Simulation summary

According to PBEsol, K₂NaAs (potassium sodium arsenide) in No. 216 has an elastic stiffness constant C44 of 8.98 GPa, a Poisson's ratio (Voigt–Reuss–Hill average) of 0.317, a speed of sound (longitudinal, polycrystalline) of 3.349 km/s, a transverse elastic wave velocity in the polycrystal of 1.734 km/s and a Debye temperature from elastic constants of 189.7 K. According to MACE-MPA-0 (machine-learned potential), Sn4Ge7Si in P3m1 (-2% biaxial strain in the (0001) plane) has a mean atomic volume of 26 Å³/atom. According to PBEsol, Au₂Ga₂HfIr₂Ti in No. 115 has a formation enthalpy of -0.5 eV per atom. According to LDA, MnFe₂Si (manganese iron silicide) in No. 225 has a density of states within about 0.2 eV of the Fermi energy of 0.982 states/eV per atom, a ⟨v_F⟩ of 1.378 10⁵ m/s, a spin polarization near E_F of 97.74 % and a largest on-site spin moment of 2.777 μB.